Computed values

Calculations on an ordered monolayer of the sulfonic acid C18H38O3S (R-SO3H → RSO3* + ½ H2, R = octadecyl) on bare Mo(110) (3.58 molecules per nm², 1 per cell) with rev-vdW-DF2 (remark: this kind of calculation missed its lab check) yield a film thickness from the topmost atom of the uncoated substrate to the topmost atom of the monolayer, ignoring hydrogen of 17.5 Å. Calculations on an ordered monolayer of the silanetriol C11H26O4Si (O-H* + R-Si(OH)3 → O-Si(OH)2R* + H2O, R = 11-hydroxyundecyl) on (101) surface of α-cristobalite SiO2 with a single-silanol density of 4.9 nm⁻² (Γ = 4.9 molecules nm⁻², 2/cell) with rev-vdW-DF2 (remark: this kind of calculation missed its lab check; the silanes aren't cross-linked) yield a film thickness from the topmost atom of the uncoated substrate to the topmost atom of the monolayer, ignoring hydrogen of 15.8 Å. With rev-vdW-DF2, we obtain for an ordered monolayer of the phosphonic acid C2H7O3P (R-PO(OH)2 → RPO3H* + ½ H2, R = ethyl) on clean Cu(100) (Γ = 3.94 molecules nm⁻², 1/cell) (remark: this kind of calculation missed its lab check) a film thickness from the topmost atom of the uncoated substrate to the topmost atom of the monolayer, ignoring hydrogen of 4.8 Å. With rev-vdW-DF2, we obtain for an ordered monolayer of the amine C4H11N (R-NH2 → RNH2*, R = butyl) on adsorbate-free monoclinic WO3(001) surface (Γ = 1.84 molecules nm⁻², 1/cell) (remark: this kind of calculation missed its lab check) a film thickness from the topmost atom of the uncoated substrate to the topmost atom of the monolayer, ignoring hydrogen of 2.3 Å. With rev-vdW-DF2, we obtain for an ordered monolayer of the phosphonic acid C18H39O3P (R-PO(OH)2 → RPO3H* + H*, R = octadecyl, H* on a surface anion) on TiO2 (anatase, (101) surface, no adsorbates) (Γ = 3.45 molecules nm⁻², 2/cell) (remark: this kind of calculation missed its lab check) a film thickness from the topmost atom of the uncoated substrate to the topmost atom of the monolayer, ignoring hydrogen of 16.7 Å. Calculations on an ordered monolayer of the amine C18H39N (R-NH2 → RNH2*, R = octadecyl) on pristine (100) face of TiN (Γ = 3.2 molecules nm⁻², 2/cell) with rev-vdW-DF2 (remark: this kind of calculation missed its lab check) yield a film thickness from the topmost atom of the uncoated substrate to the topmost atom of the monolayer, ignoring hydrogen of 14.6 Å. Calculations on an ordered monolayer of the thiol C6H6S (R-SH → RS* + H*, R = phenyl, H* on a surface anion) on bare α-Al2O3(0001) slab (Γ = 2.56 molecules nm⁻², 1/cell) with rev-vdW-DF2 (remark: this kind of calculation missed its lab check) yield a film thickness from the topmost atom of the uncoated substrate to the topmost atom of the monolayer, ignoring hydrogen of 4.0 Å. With rev-vdW-DF2, we obtain for an ordered monolayer of the carboxylic acid C13H23F3O2 (R-COOH → RCOO* + ½ H2, R = 12,12,12-trifluorododecyl) on bare Ru(0001) (3.97 molecules per nm², 1 per cell) (remark: this kind of calculation missed its lab check) a film thickness from the topmost atom of the uncoated substrate to the topmost atom of the monolayer, ignoring hydrogen of 14.9 Å. With rev-vdW-DF2, we obtain for an ordered monolayer of the phosphonic acid C11H26NO3P (R-PO(OH)2 → RPO3H* + H*, R = 11-aminoundecyl, H* on a surface anion) on pristine (111) face of Cu2O (Γ = 4.84 molecules nm⁻², 3/cell) (remark: this kind of calculation missed its lab check; a non-stoichiometric surface may be more stable; not every molecule is bonded to the surface; protons moved, so the layer isn't quite the equation's product; includes a rearrangement of the surface) a film thickness from the topmost atom of the uncoated substrate to the topmost atom of the monolayer, ignoring hydrogen of 15.3 Å. Calculations on an ordered monolayer of the carboxylic acid C12H24O2 (R-COOH → RCOO* + H*, R = undecyl, H* on a surface anion) on adsorbate-free monoclinic HfO2(-111) surface (Γ = 4.58 molecules nm⁻², 2/cell) with rev-vdW-DF2 (remark: this kind of calculation missed its lab check) yield a film thickness from the topmost atom of the uncoated substrate to the topmost atom of the monolayer, ignoring hydrogen of 12.8 Å. Calculations on an ordered monolayer of the thiol C8H18S (R-SH → RS* + H*, R = octyl, H* on a surface anion) on bare wurtzite ZnO(10-10) (Γ = 2.98 molecules nm⁻², 1/cell) with rev-vdW-DF2 (remark: this kind of calculation missed its lab check) yield a film thickness from the topmost atom of the uncoated substrate to the topmost atom of the monolayer, ignoring hydrogen of 7.2 Å. With rev-vdW-DF2, we obtain for an ordered monolayer of the phosphonic acid C12H27O3P (R-PO(OH)2 → RPO3H* + ½ H2, R = dodecyl) on clean W(110) (Γ = 3.54 molecules nm⁻², 1/cell) (remark: this kind of calculation missed its lab check) a film thickness from the topmost atom of the uncoated substrate to the topmost atom of the monolayer, ignoring hydrogen of 13.1 Å. With rev-vdW-DF2, we obtain for an ordered monolayer of the carboxylic acid C19H38O2 (R-COOH → RCOO* + ½ H2, R = octadecyl) on clean Ta(110) (Γ = 5.21 molecules nm⁻², 2/cell) (remark: this kind of calculation missed its lab check; a carboxylate has bent over, and binds through its carbon too) a film thickness from the topmost atom of the uncoated substrate to the topmost atom of the monolayer, ignoring hydrogen of 22.4 Å.